First-principles data

| Crystal | Space group | Functional | Formation energy [eV per atom] |
|---|---|---|---|
| L10-ordered MnGa | - | r2SCAN+rVV10 | -0.24 |
| AgCaLaTeO<sub>6</sub> | F-43m, #216 | r²SCAN | -1.90 |